Computed values

formula; space group; system; method; volume per atom [A^3/atom]
In3GaN2As2; Cm, No. 8; +0.5% biaxial strain in the (010) plane; HSE06; 20